{"compound": "LaCrC2", "space_group": "No. 38", "method": "DFT-LDA", "formation energy per atom [eV atom⁻¹]": -0.08}
{"compound": "Mo2Ir3Co3", "space_group": "No. 6", "system": "uniaxially strained by +1.5% along [100]", "method": "r²SCAN", "a [angstrom]": 5.420, "lattice constant b [angstrom]": 4.256, "c-axis lattice parameter [angstrom]": 5.347, "density [g/cm³]": 14.75, "average nearest-neighbor distance ⟨d_NN⟩ [angstrom]": 2.591, "shortest Ir–neighbor distance in the first coordination shell [angstrom]": 2.578}